First-principles data

The point defect Ge_{C} (next to 3 Nb and 1 Si) in NbMo₂SiC₄ (P3m1) (1 of 16 replaced) was studied in r²SCAN, where its substitutional energy equals 2.27 eV. Na substituting for Ba in BaSbSe2F (P21/c) (1 in 8) was studied in SevenNet-0+D3(BJ) (machine-learned potential), where its substitutional energy equals 3.27 eV.